germanium-I, N–vacancy complex (N_Ge–V_Ge), total spin moment of 0 μB in the -1 charge state and 1 μB in the -2 charge state by hybrid DFT (HSE06) (remark: the spin is unsure; depends on the cell's size; such barriers missed their lab check, and real ones can be far lower) => classical capture barrier from the configuration-coordinate curves (electron capture at charge -1) 0.13 eV, Marcus capture barrier (electron capture at charge -1) 0.19 eV
β-trisilicon tetranitride, P replacing Si (P_Si), total magnetic moment 1 μB for q = 0 and 0 μB for q = -1, metastable configuration at q = 0 by HISS (remark: one charge is never the lowest (negative U); it has rearranged away from the named sites; one vibration describes it poorly; such barriers missed their lab check, and real ones can be far lower) => classical capture barrier from the configuration-coordinate curves (electron capture at charge 0) 0.00 eV, Marcus capture barrier (electron capture at charge 0) 0.01 eV, Marcus capture barrier (hole capture at charge -1) 0.13 eV
elemental silicon-I, vacancy–Li complex (V_Si–Li_i), total spin moment of 2 μB in the -1 charge state and 1 μB in the -2 charge state by DD-r2SCAN (remark: the spin is unsure; such barriers missed their lab check, and real ones can be far lower) => classical capture barrier from the configuration-coordinate curves (electron capture at charge -1) 0.00 eV, Marcus capture barrier (electron capture at charge -1) 0.00 eV, Marcus capture barrier (hole capture at charge -2) 1.06 eV
alpha-quartz silicon(IV) oxide, interstitial Cu (Cu_i), total magnetic moment 1 μB for q = 0 and 0 μB for q = -1, metastable configuration at q = -1 by DFT (r2SCAN) (remark: one charge is never the lowest (negative U); such barriers missed their lab check, and real ones can be far lower) => classical capture barrier from the configuration-coordinate curves (electron capture at charge 0) 0.02 eV, Marcus capture barrier (electron capture at charge 0) 0.02 eV, Marcus capture barrier (hole capture at charge -1) 2.11 eV
m-hafnium dioxide, N replacing O (N_O), at the O site with 3 Hf neighbors (average distance 2.08 Å), spin moment 1 μB in the +6 charge state and 0 μB in the +5 charge state, with the +5 charge state in a metastable structure by hybrid DFT (HSE06) (remark: it has rearranged away from the named sites; an unsure charge correction; the host also self-traps holes; such barriers missed their lab check, and real ones can be far lower) => classical capture barrier from the configuration-coordinate curves (hole capture at charge +5) 0.27 eV
monoclinic gallium oxide, Tc-on-Ga substitution, on the Ga site with 4 O neighbours at a mean 1.84 Å, net spin 1 μB at charge +3 and 2 μB at charge +2, in a metastable form at charge +2 by hybrid DFT (HSE06) (remark: the host also self-traps holes; such barriers missed their lab check, and real ones can be far lower) => classical capture barrier from the configuration-coordinate curves (hole capture at charge +2) 0.00 eV, Marcus capture barrier (hole capture at charge +2) 0.00 eV
wurtzite gallium mononitride, interstitial Ti (Ti_i), total spin moment of 0 μB in the +4 charge state and 1 μB in the +3 charge state by HISS (remark: an unsure charge correction; from an extrapolated curve; such barriers missed their lab check, and real ones can be far lower) => classical capture barrier from the configuration-coordinate curves (electron capture at charge +4) 1.93 eV
indium gallium zinc oxide [P2/m, no. 10], H–O complex (H_i–O_i), ordered-cation model, N↑ − N↓ equivalent to 0 μB at q = +1 and 1 μB at q = 0, q = +1 not in its lowest-energy configuration but a metastable one by hybrid DFT (HSE06) (remark: a lower electronic state was found; one charge is never the lowest (negative U); one vibration describes it poorly; such barriers missed their lab check, and real ones can be far lower) => classical capture barrier from the configuration-coordinate curves (electron capture at charge +1) 1.19 eV, classical capture barrier from the configuration-coordinate curves (hole capture at charge 0) 0.36 eV
4H-carborundum, Au replacing Si (Au_Si), at the h site of Si, total magnetic moment 2 μ_B for q = -1 and 1 μ_B for q = -2 by DD-r2SCAN (remark: from an extrapolated curve; such barriers missed their lab check, and real ones can be far lower) => classical capture barrier from the configuration-coordinate curves (electron capture at charge -1) 0.86 eV
alpha-aluminium oxide [R-3c, no. 167], O vacancy (V_O), total spin moment of 1 μB in the +1 charge state and 0 μB in the 0 charge state by HISS (remark: such barriers missed their lab check, and real ones can be far lower) => classical capture barrier from the configuration-coordinate curves (electron capture at charge +1) 1.58 eV, Marcus capture barrier (electron capture at charge +1) 1.18 eV, classical capture barrier from the configuration-coordinate curves (hole capture at charge 0) 1.35 eV, Marcus capture barrier (hole capture at charge 0) 1.36 eV
m-zirconium oxide, Ru replacing Zr (Ru_Zr), total spin moment of 2 μB in the 0 charge state and 1 μB in the -1 charge state by DFT (r2SCAN) (remark: the host also self-traps holes; from an extrapolated curve; such barriers missed their lab check, and real ones can be far lower) => classical capture barrier from the configuration-coordinate curves (hole capture at charge -1) 0.80 eV
bixbyite In2O3 [Ia-3], Be on In's site, on the In site with 6 O neighbours at a mean 2.19 Å, net spin 1 μB at charge 0 and 0 μB at charge -1 by hybrid DFT (HSE06) (remark: the same atoms are lower as another defect; the carrier changes its orbital on the way; such barriers missed their lab check, and real ones can be far lower) => classical capture barrier from the configuration-coordinate curves (electron capture at charge 0) 0.02 eV, Marcus capture barrier (electron capture at charge 0) 0.05 eV